Calculated properties

## Ag$_2$HgGeSOTe$_2$ [P1]
r²SCAN results
remark: doubtful: it relaxed to a cell whose proportions differ from the given one's by over 8%
polycrystalline shear modulus in the Voigt-Reuss-Hill approximation: 11.77 GPa
Hill-averaged Young's modulus: 32.03 GPa
largest normal-mode wavenumber at the simulation cell's Brillouin-zone center: 650.7 cm⁻¹
E$_{mix}$ (ref. Ag$_2$HgGeS$_2$Te$_2$ and Ag$_2$HgGeO$_2$Te$_2$, both C2): 32.19 meV per atom
Poisson's ratio (Hill): 0.360
longitudinal wave velocity of the polycrystalline aggregate: 2.828 km s⁻¹

## YAgS$_2$ [P3m1]
r²SCAN results
polycrystalline shear modulus in the Voigt-Reuss-Hill approximation: 16.55 GPa
Hill-averaged Young's modulus: 45.80 GPa
single-crystal elastic constant C11: 110.6 GPa
single-crystal elastic constant C12: 46.08 GPa
single-crystal elastic constant C13: 45.96 GPa
single-crystal elastic constant C33: 95.85 GPa

## tetragonal zircon BiVO$_4$ [I4$_1$/amd]
GGA-PBEsol results
polycrystalline shear modulus in the Voigt-Reuss-Hill approximation: 37.15 GPa
Hill-averaged Young's modulus: 101.2 GPa
single-crystal elastic constant C11: 202.0 GPa
single-crystal elastic constant C12: 44.92 GPa
single-crystal elastic constant C13: 89.20 GPa
single-crystal elastic constant C33: 284.5 GPa

## CaMgP2TeSe5 [P1]
MACE-MPA-0+D3(BJ) (machine-learned potential) results
polycrystalline shear modulus in the Voigt-Reuss-Hill approximation: 12.98 GPa
Hill-averaged Young's modulus: 33.33 GPa
largest normal-mode wavenumber at the simulation cell's Brillouin-zone center: 456.2 cm⁻¹
E$_{mix}$ (ref. CaMgP$_2$Se$_6$ and CaMgP$_2$Te$_6$, both R3): 1.779 meV per atom
Poisson's ratio (Hill): 0.284

## Ti3Pd3Ge2Si [P-62m]
SevenNet-l3i5 (machine-learned potential) results
polycrystalline shear modulus in the Voigt-Reuss-Hill approximation: 51.11 GPa
Hill-averaged Young's modulus: 137.4 GPa
single-crystal elastic constant C11: 204.0 GPa
single-crystal elastic constant C12: 100.3 GPa
single-crystal elastic constant C13: 127.6 GPa
single-crystal elastic constant C33: 205.3 GPa

## PbMn$_2$Br$_6$ [C2/m]
rVV10 results
polycrystalline shear modulus in the Voigt-Reuss-Hill approximation: 8.66 GPa
Hill-averaged Young's modulus: 22.89 GPa
maximum local spin moment: 4.517 μ_B
Poisson's ratio (Hill): 0.321

## ordered Sn$_{0.5}$Si$_{0.375}$Ge$_{0.125}$ [P3m1]
GFN1-xTB (tight binding) results
polycrystalline shear modulus in the Voigt-Reuss-Hill approximation: 22.32 GPa
Hill-averaged Young's modulus: 60.42 GPa
largest normal-mode wavenumber at the simulation cell's Brillouin-zone center: 481.1 cm⁻¹
E$_{mix}$ (ref. SnGe and SnSi, both P63/mmc): -43.44 meV per atom
Poisson's ratio (Hill): 0.354
estimated Vickers hardness (empirical correlation): 3.370 GPa

## Ce$_6$CoSn$_2$ [P$\bar{6}$2m]
PET-OMat-S (machine-learned potential) results
polycrystalline shear modulus in the Voigt-Reuss-Hill approximation: 17.04 GPa
Hill-averaged Young's modulus: 44.42 GPa
single-crystal elastic constant C11: 70.15 GPa
single-crystal elastic constant C12: 32.83 GPa
single-crystal elastic constant C13: 30.91 GPa
single-crystal elastic constant C33: 35.62 GPa

## ZnCdGe$_2$O$_6$ [R3]
SevenNet-l3i5+D3(BJ) (machine-learned potential) results
polycrystalline shear modulus in the Voigt-Reuss-Hill approximation: 86.87 GPa
Hill-averaged Young's modulus: 225.2 GPa
largest normal-mode wavenumber at the simulation cell's Brillouin-zone center: 703.4 cm⁻¹
E$_{mix}$ (ref. ZnGeO$_3$ and CdGeO$_3$, both R3c): 18.16 meV per atom
Poisson's ratio (Hill): 0.296
longitudinal wave velocity of the polycrystalline aggregate: 6.653 km s⁻¹

## ZrSnSe4 [P21/m]
PET-OMAD-S+D3(BJ) (machine-learned potential) results
polycrystalline shear modulus in the Voigt-Reuss-Hill approximation: 25.62 GPa
Hill-averaged Young's modulus: 64.15 GPa
Poisson's ratio (Hill): 0.252

## SrCaMo$_2$O$_8$ [I$\bar{4}$]
GGA-PBEsol results
polycrystalline shear modulus in the Voigt-Reuss-Hill approximation: 35.18 GPa
Hill-averaged Young's modulus: 91.52 GPa
largest normal-mode wavenumber at the simulation cell's Brillouin-zone center: 868.9 cm⁻¹
E$_{mix}$ (ref. SrMoO$_4$ and CaMoO$_4$, both I41/a): 7.330 meV per atom
Poisson's ratio (Hill): 0.301
longitudinal wave velocity of the polycrystalline aggregate: 5.198 km s⁻¹

## Mg$_4$ZnGa [P4/mmm]
PET-OMat-S (machine-learned potential) results
polycrystalline shear modulus in the Voigt-Reuss-Hill approximation: 16.67 GPa
Hill-averaged Young's modulus: 44.00 GPa
single-crystal elastic constant C11: 58.23 GPa
single-crystal elastic constant C12: 32.60 GPa
single-crystal elastic constant C13: 34.07 GPa
single-crystal elastic constant C33: 49.22 GPa

## Hf3MoRu2 [P4/mmm]
MACE-MPA-0 (machine-learned potential) results
polycrystalline shear modulus in the Voigt-Reuss-Hill approximation: 80.63 GPa
Hill-averaged Young's modulus: 211.7 GPa
single-crystal elastic constant C11: 348.8 GPa
single-crystal elastic constant C12: 123.7 GPa
single-crystal elastic constant C13: 107.1 GPa
single-crystal elastic constant C33: 326.9 GPa

## BaMgZn$_2$ [R$\bar{3}$m]
PET-OMat-S (machine-learned potential) results
polycrystalline shear modulus in the Voigt-Reuss-Hill approximation: 9.87 GPa
Hill-averaged Young's modulus: 26.50 GPa
single-crystal elastic constant C11: 55.45 GPa
single-crystal elastic constant C12: 23.94 GPa
single-crystal elastic constant C13: 17.76 GPa
single-crystal elastic constant C33: 33.49 GPa

## Ca$_3$PClBr$_2$ [P4/mmm]
r²SCAN results
polycrystalline shear modulus in the Voigt-Reuss-Hill approximation: 27.75 GPa
Hill-averaged Young's modulus: 68.00 GPa
single-crystal elastic constant C11: 98.89 GPa
single-crystal elastic constant C12: 14.55 GPa
single-crystal elastic constant C13: 12.67 GPa
single-crystal elastic constant C33: 93.80 GPa

## TiSiSb [P4/nmm]
PET-OMAD-S (machine-learned potential) results
polycrystalline shear modulus in the Voigt-Reuss-Hill approximation: 83.54 GPa
Hill-averaged Young's modulus: 201.2 GPa
single-crystal elastic constant C11: 187.0 GPa
single-crystal elastic constant C12: 92.19 GPa
single-crystal elastic constant C13: 64.67 GPa
single-crystal elastic constant C33: 202.3 GPa

## PdSnTe4 [P21/c]
PET-MAD-S 1.6 (machine-learned potential) results
polycrystalline shear modulus in the Voigt-Reuss-Hill approximation: 9.99 GPa
Hill-averaged Young's modulus: 27.77 GPa
largest normal-mode wavenumber at the simulation cell's Brillouin-zone center: 152.7 cm⁻¹
Poisson's ratio (Hill): 0.389
longitudinal wave velocity of the polycrystalline aggregate: 2.855 km s⁻¹
transverse wave speed c$_T$ in a polycrystalline solid: 1.215 km s⁻¹

## In$_2$AlGa$_3$Se$_6$ [Cm]
PET-OMAD-S+D3(BJ) (machine-learned potential) results
polycrystalline shear modulus in the Voigt-Reuss-Hill approximation: 18.17 GPa
Hill-averaged Young's modulus: 46.04 GPa
largest normal-mode wavenumber at the simulation cell's Brillouin-zone center: 385.6 cm⁻¹
E$_{mix}$ (ref. InGa$_2$Se$_3$ and InAl$_2$Se$_3$, both C2/m): -2.824 meV per atom
Poisson's ratio (Hill): 0.267

## La$_2$Y$_3$GaSe$_4$ [Cm]
PET-OMAD-S (machine-learned potential) results
polycrystalline shear modulus in the Voigt-Reuss-Hill approximation: 29.12 GPa
Hill-averaged Young's modulus: 76.83 GPa
largest normal-mode wavenumber at the simulation cell's Brillouin-zone center: 194.2 cm⁻¹
E$_{mix}$ (ref. La$_5$GaSe$_4$ and Y$_5$GaSe$_4$, both I4/m): 20.46 meV per atom
Poisson's ratio (Hill): 0.319
longitudinal wave velocity of the polycrystalline aggregate: 4.241 km s⁻¹

## Al6AsP5 [R3]
PET-MAD-S 1.6+D3(BJ) (machine-learned potential) results
polycrystalline shear modulus in the Voigt-Reuss-Hill approximation: 47.16 GPa
Hill-averaged Young's modulus: 118.7 GPa
single-crystal elastic constant C11: 150.7 GPa
single-crystal elastic constant C12: 54.84 GPa
single-crystal elastic constant C13: 37.19 GPa
single-crystal elastic constant C33: 175.7 GPa

## Pt$_2$AuCuPd$_4$ [I4/mmm]
PET-OMAD-S (machine-learned potential) results
polycrystalline shear modulus in the Voigt-Reuss-Hill approximation: 54.19 GPa
Hill-averaged Young's modulus: 149.6 GPa
single-crystal elastic constant C11: 278.3 GPa
single-crystal elastic constant C12: 151.1 GPa
single-crystal elastic constant C13: 192.5 GPa
single-crystal elastic constant C33: 251.0 GPa

## Cu$_4$Ge$_2$S$_2$Te$_3$Se [P1]
PET-OMat-S (machine-learned potential) results
polycrystalline shear modulus in the Voigt-Reuss-Hill approximation: 21.68 GPa
Hill-averaged Young's modulus: 57.62 GPa
largest normal-mode wavenumber at the simulation cell's Brillouin-zone center: 277.6 cm⁻¹
E$_{mix}$ (ref. Cu$_2$GeSSe$_2$ and Cu$_2$GeSTe$_2$, both Imm2): 5.841 meV per atom
Poisson's ratio (Hill): 0.329
longitudinal wave velocity of the polycrystalline aggregate: 3.954 km s⁻¹

## Al3B2As5 [Imm2]
PET-OMat-S+D3(BJ) (machine-learned potential) results
polycrystalline shear modulus in the Voigt-Reuss-Hill approximation: 56.41 GPa
Hill-averaged Young's modulus: 139.9 GPa
Poisson's ratio (Hill): 0.240
estimated Vickers hardness (empirical correlation): 8.517 GPa
longitudinal wave velocity of the polycrystalline aggregate: 6.256 km s⁻¹
transverse wave speed c$_T$ in a polycrystalline solid: 3.660 km s⁻¹

## Ca$_3$Cu$_6$As$_3$SbP$_2$ [P31m]
MACE-MPA-0 (machine-learned potential) results
polycrystalline shear modulus in the Voigt-Reuss-Hill approximation: 20.24 GPa
Hill-averaged Young's modulus: 54.52 GPa
largest normal-mode wavenumber at the simulation cell's Brillouin-zone center: 272.7 cm⁻¹
E$_{mix}$ (ref. CaCu$_2$AsSb and CaCu$_2$AsP, both P3m1): -1.981 meV per atom
Poisson's ratio (Hill): 0.347
longitudinal wave velocity of the polycrystalline aggregate: 4.111 km s⁻¹